Calculated properties

Formula	Symmetry	System	Theory	Remark	Result
aqueous reaction H11N5Si3 (SMILES N[Si]1(N)N[SiH2]N[SiH2]N1) + H3PO4 → Si(NH2)2(OP(O)(OH)2)(NHSiH2NHSiH2NH2)	-	pure water as a continuum only, non-dissociated solutes at 1 mol/L	PBE0-D3(BJ)/SMD//B3LYP-D4	checked against only a few measurements	ΔG_rxn at 25 °C -72.6 kJ mol⁻¹
Al3Zr	I4/mmm	interstitial Al, D023 structure	r2SCAN + transition-state theory with r2SCAN vibrations	this method missed its lab check on diffusion in compounds	log10 of the basal-plane defect diffusion coefficient in cm²/s at 300 °C -7.4
aqueous conversion of [Zn(CH2N5)(H2O)5]⁺ (octahedral, singlet, ligand bound by 1 ring N) to [Zn(CH2N5)(H2O)3]⁺ (tetrahedral, singlet, ligand bound by 1 ring N)	-	balanced by liquid water; ligand, in any protonation state: 5-aminotetrazolate	r2SCAN-D4/SMD//B3LYP-D4 with no outer waters	not checked against measurements	standard Gibbs energy change at 25 °C 27.4 kJ mol⁻¹
C at the Cu(111)/TaN(0001) coincidence interface with N-terminated WC-type TaN	-	1 solute per 0.66 nm², 4:3 surface unit cell match, twist angle 30°, TaN strain -0.6% and -0.6%	DFT (r2SCAN)	this method missed its lab check; an idealized interface, with no sites tried inside the TaN; the fracture surfaces are metastable	ΔW_sep per solute atom (Rice-Wang), solute on the Cu fracture surface, negative for embrittlement 0.05 eV; areal change in interface separation energy caused by the solute, solute left on the Cu surface 0.01 J/m2
wurtzite AlN with Sc on 8.33% of the cation sites	-	(0001) film at -1% biaxial strain, one quasi-random Al44Sc4N48 cell, single domain	DFT (r2SCAN)	not checked against measurements	clamped-film piezoelectric coefficient d33,f along the film normal 4.11 pm/V
reaction 3 Al(N(CH3)2)3(g) + Sc(N(CH3)2)3(g) → Al3Sc(s) + 12 CH3NCH2(g) + 6 H2(g)	-	-	RPBE//rev-vdW-DF2	this method missed its lab check, putting depositions too far uphill	ΔEel for the reaction 12.78 eV; Gibbs free energy of reaction at 200 °C and 1 bar partial pressure of each gas 0.90 eV; Gibbs free energy of reaction at 300 °C and 1 bar partial pressure of each gas -1.15 eV; Gibbs free energy of reaction at 400 °C and 1 bar partial pressure of each gas -3.21 eV
the reaction CH3CNHC* → CH3CNC* + H* on Ru(0001)	-	-	rev-vdW-DF2	this method missed its lab check	activation energy from the adsorbed reactant 1.16 eV
wurtzite GaN	-	diffusion of interstitial sodium, path: the lowest for long-range travel along one line, charge +1	hybrid DFT (HSE06)	not checked against measurements	activation energy for migration 2.47 eV; migration volume ΔVm = ∂Em/∂P 4.7 Å^3; slope of migration energy vs. tensile biaxial strain in the (001) plane -206 meV/%; strain sensitivity of the diffusion (migration) barrier, ∂Em/∂ε, uniaxial stress along [100], tension positive -70 meV/%
interstitial H in amorphous InGaZnO4 of low density (4.75 g/cm³)	-	168-atom sample no. 7, Fermi level at the conduction band minimum, against ½H2	hybrid DFT (HSE06)	a learned potential made the glass; the activation energy is too high, to judge by measurements	formation energy of the most stable site plus percolation barrier for migration, charge +1 0.65 eV
amorphous multicomponent oxide with In, Ga and Zn cations in a mole ratio of 3:1:1	-	O atom (bonded to 1 In and 2 Ga; 3.74 Å from the defect) at interstitial H (charge -1; as H on metal; nearest metals In at 1.8 Å, Ga at 1.9 Å, In at 2.8 Å, In at 3.0 Å and In at 3.2 Å)	LAK on r2SCAN geometries	such values missed their lab check; a learned potential made the glass; usually not the lowest form at this charge	electric quadrupole coupling constant C_Q of the O-17 nucleus 4.80 MHz
La2MgNi2	P4/mbm, tetragonal	geometry optimized at the r²SCAN level	PBEsol + Boltzmann transport with a constant relaxation time	the same calculation in r2SCAN missed its lab check on Hall coefficients for a constant mean free path	ordinary RH (B ∥ a, B → 0, 295 K) -0.920 ×10⁻¹⁰ m³/C; ordinary weak-field Hall coefficient at 295 K with the field along the c axis (negative for electron-like carriers) 1.22 ×10⁻¹⁰ m³/C; directional mean of the ordinary Hall coefficient for ωcτ ≪ 1 at 295 K (RH < 0 for electrons) -0.207 ×10⁻¹⁰ m³/C
Si3H8* → SiH3SiHSiH3* + H* on the Si-terminated (10-11) surface of hexagonal MoSi2	-	-	harmonic transition-state theory on RPBE//rev-vdW-DF2	the saddle is mainly another motion than the bond's breaking	log10 kb (s⁻¹ per site, unit coverages) at 300 °C 3.2; log10 of the reactive sticking probability at 300 °C -9.7
the reaction AlH* → Al* + H* on Ir(111)	-	-	r2SCAN+rVV10//rev-vdW-DF2	this method puts whole depositions too far uphill	ΔEr (each adsorbed species calculated separately) -0.06 eV
O vacancy near the interface of amorphous Al2O3 on the (001) surface of bixbyite In2O3	-	distance to interface 1: 2.4 Å, bixbyite In2O3 side	HISS	one site in one model; the same calculation in HSE06 missed its lab check	+2/0 transition level above the VBM of bixbyite In2O3 3.45 eV
one molybdenum atom on free-standing graphene with a six-atom hole (one ring) whose 6 rim atoms are replaced by oxygen	-	-	r2SCAN+rVV10	this method missed its lab check	maximum binding energy over all sites, relative to the free atom (positive = bound) 1.99 eV; transition-state energy for penetration relative to the free atom -0.21 eV; energy of the Mo atom at its global minimum site, bulk Mo as reference 4.00 eV; energy relative to bulk Mo at the transition state for passing through 5.78 eV; ΔE at the most stable site, relative to an adatom on the defect-free sheet -1.70 eV; energy at the top of the pass-through path measured from the adatom state on the pristine monolayer 0.08 eV
SiC	F-43m, cubic	(111) CTB, rotational twin, εxx = εyy = +2% (x, y in the twin plane), one twin every 35 Å	HSE06 on r2SCAN geometries	not checked against measurements; a shift away from the gap comes only from the repetition; not converged with the faults' spacing	calculated BGN -0.061 eV; valence band maximum relative to that of the perfect crystal 0.003 eV; E_CBM − E_CBM(perfect crystal) 0.063 eV
HfF4(100) with one added HfF4 unit	-	ligand transfer F* + BCl3 → Cl* + BFCl2, which hands Cl to the added Hf atom (originally bonded to 6 F), 1.52 nm² cell	HSE06-D3(BJ)//r2SCAN+rVV10	not checked against measurements	adsorption energy of the unreacted molecule (negative = exothermic) -0.83 eV; ΔE (separated reactants → separated products) -0.36 eV; ΔE_rxn (separated reactants → adsorbed products, before desorption) -0.65 eV; ΔE_des of the gaseous product 0.29 eV
amorphous multicomponent oxide with In, Ga and Zn cations in a mole ratio of 1:1:4	-	O atom (bonded to 1 In and 3 Zn at 1.94 to 2.22 Å), pristine structure from quench run 1	DFT (r2SCAN)	such values missed their lab check; a learned potential made the glass	electric quadrupole coupling constant C_Q of the O-17 nucleus 1.91 MHz; quadrupolar asymmetry parameter ηQ 0.68
bare Cu(100) slab	-	MoOCl4 adsorbed, cell footprint 1.01 nm²	r2SCAN+rVV10	a structure isn't fully relaxed	d(Cl_ads–Cu_surf), shortest 2.29 angstrom; relative lengthening of the molecule's most elongated Mo-Cl bond upon adsorption 6 %; net molecular charge in the adsorbed state (Bader partitioning) -1.01 e
clean Si(001)-2×1 (4-dimer supercell)	-	reaction GeH4(g) → GeH3* + H* (dissociative adsorption) at the two atoms of one dimer (bare Si and bare Si), cell cross-section 1.18 nm² parallel to the surface	transition-state theory on rev-vdW-DF2//r2SCAN+rVV10	r2SCAN+rVV10 missed its lab check on barriers	log10 r (r in s⁻¹ per free site), from the gas phase at 1 Torr and 400 °C 2.8; log10 r (r in s⁻¹ per free site), from the gas phase at 1 Torr and 600 °C 2.9; log10 r (r in s⁻¹ per free site), from the gas phase at 1 Torr and 800 °C 2.9; log10 r (r in s⁻¹ per free site), from the gas phase at 1 Torr and 1000 °C 3.0; log k (base 10, s⁻¹) referenced to the adsorbed state, T = 400 °C 9.6; log k (base 10, s⁻¹) referenced to the adsorbed state, T = 600 °C 10.3
the reaction CH3NH* → CH3* + NH* on Co/Si-terminated CoSi2(110)	-	-	rev-vdW-DF2	this method missed its lab check	activation energy from the adsorbed reactant 2.14 eV
HfO2	Pca21	Ta migration by the interstitial mechanism, path: the lowest for long-range travel along one line, charge +2	DFT (PBEsol)	depends on the cell's size; a rival form or path lies close; the supercell may bias an open shell's anisotropy; not checked against measurements	ΔP_min, lowest principal value of the transition-state elastic dipole tensor less the orientational average of the ground-state one (P > 0 for expansion) -5.8 eV; ΔP2 (ΔP1 ≤ ΔP2 ≤ ΔP3), principal values of the saddle-point elastic dipole minus the orientation-averaged ground-state dipole, positive = expansive 7.8 eV; largest principal value of the saddle-point elastic dipole tensor relative to the orientationally averaged ground-state dipole tensor (positive for lattice expansion) 11.0 eV
gas-phase reaction ZrCp(NEtMe)3 → ZrCp(NEtMe)2 + NEtMe	-	-	ωB97M-V//PBE0-D3(BJ)	not checked against measurements	bond dissociation enthalpy, ΔH_298 340.6 kJ mol⁻¹; ΔG (298 K, 1 bar) 280 kJ mol⁻¹; ΔG (500 K, 1 bar) 238 kJ mol⁻¹; ΔG (700 K, 1 bar) 197 kJ mol⁻¹
amorphous oxide of Ga and Zn in the atomic ratio 1:1	-	O atom (bonded to 1 Ga and 2 Zn; 3.14 Å from the defect) at an O vacancy holding two H (charge 0; as two H on metals; the missing O was bonded to 2 Ga and 2 Zn; nearest metals Ga at 1.9 Å, Zn at 2.3 Å, Zn at 2.7 Å, Zn at 3.0 Å and Ga at 3.0 Å)	DFT (r2SCAN)	such values missed their lab check; a learned potential made the glass	electric quadrupole coupling constant C_Q of the O-17 nucleus 4.03 MHz; quadrupolar asymmetry parameter ηQ 0.39